We ran PBE0-D3(BJ) on gaseous RuOF (remark: a ground state's spin is unsure) and found that its electric dipole moment is 0.70 D, its ε_HOMO is -6.85 eV, its computed ΔE_HOMO-LUMO is 3.08 eV, its ZPVE is 11.3 kJ/mol and its Sm° (T = 298 K) is 280 J/(mol K).

We ran ωB97M-V without VV10//ωB97X-D3(BJ) on gaseous Ga(acac) (name: (acetylacetonato)gallium) and found that its dipole moment is 3.05 D.

We ran scalar-relativistic r2SCAN on an isolated O⁰–Na⁰ atom pair (lowest state found, a positive value means Na is the positive end of the dipole) and found that its electric dipole moment at an internuclear distance of 1.3 Å is 5.70 D, its electric dipole moment at an internuclear distance of 1.4 Å is 5.96 D, its electric dipole moment at an internuclear distance of 1.5 Å is 6.23 D and its electric dipole moment at an internuclear distance of 1.6 Å is 6.54 D.

When an isolated pair of neutral Zn and Br atoms (lowest electronic state found, positive if the Br end is positive) is calculated with scalar-relativistic r2SCAN, the electric dipole moment at an internuclear distance of 0.6 Å is 1.32 D, the electric dipole moment at an internuclear distance of 0.7 Å is 0.72 D, the electric dipole moment at an internuclear distance of 0.8 Å is 0.92 D, the electric dipole moment at an internuclear distance of 0.9 Å is 1.38 D, the electric dipole moment at an internuclear distance of 1 Å is 1.37 D and the electric dipole moment at an internuclear distance of 1.1 Å is 1.19 D.

When an isolated Te⁰–Au⁰ atom pair (lowest state found, a positive value means Au is the positive end of the dipole) is calculated with scalar-relativistic r2SCAN, the electric dipole moment at an internuclear distance of 0.4 Å is -0.94 D, the electric dipole moment at an internuclear distance of 0.45 Å is -1.28 D, the electric dipole moment at an internuclear distance of 0.5 Å is -1.41 D, the electric dipole moment at an internuclear distance of 0.6 Å is -2.64 D, the electric dipole moment at an internuclear distance of 0.7 Å is -2.34 D and the electric dipole moment at an internuclear distance of 0.8 Å is 0.27 D.

When gaseous SeCl(OEt) (name: chloro(ethoxo)selenium) is calculated with ωB97M-V without VV10//ωB97X-D3(BJ), the dipole moment is 1.98 D.

When gaseous IrC5H3N2O2, the monomer of Ir2(C3H3N2)2(CO)4 (C3H3N2 has SMILES c1cn[n-]c1) (from the crystal with space group Pnma, 4 formula units per primitive cell, hypothetical packing copied from the Rh analogue) is calculated with rev-vdW-DF2, the dipole moment is 3.49 D.

When gaseous ZrCl3(NMe2) is calculated with PBE0-D3(BJ), the dipole moment is 3.64 D, the ε_HOMO is -7.44 eV, the computed E_gap (HOMO-LUMO) is 5.45 eV, the E_ZPE is 223.8 kJ/mol, the standard-state entropy at 298 K is 445 J/(mol K) and the harmonic frequency of the strongest IR band is 409 cm⁻¹.